Compound; Space group; System; Functional; Remark; Result
Ni2AsI; R3m; -; PET-OMat-S (machine-learned potential); -; ΔEf 0.11 eV atom⁻¹
PbRu2TiO6; R3; -; PBE; doubtful: it includes the strain energy of another functional's geometry; ΔEf -1.33 eV atom⁻¹
CdO; -; atomically thin sheet; SCAN; -; VBM depth below vacuum 4.42 eV
ThPb2; P4/nmm; -; PBEsol; without LO-TO splitting; highest Γ-point phonon frequency 117 cm-1